Computed values

[optPBE-vdW] CoNi11Zn4C2 [#69] (remark: doubtful: it includes the strain energy of another functional's geometry): energy relative to the composition-weighted average of Ni6Zn2C and Co6Zn2C in their P4/mmm forms = 16.95 meV per atom